First-principles data

Calculations on Bi$_{4}$GeS$_{7}$ (P$\bar{3}$m1) with HSE06+D3 yield a calculated smallest valence-to-conduction band separation at the same k-point of 1.06 eV, a calculated energy gap including spin-orbit interaction of 0.48 eV, a crystallographic density D$_{x}$ of 6.60 g/cm3 and a ΔE vs. competing phases of 65 meV atom⁻¹.
Calculations on Ga$_{2}$SbS$_{2}$ (P3) with r2SCAN+D4 yield a magnetic moment of 0.00 Bohr magnetons per atom.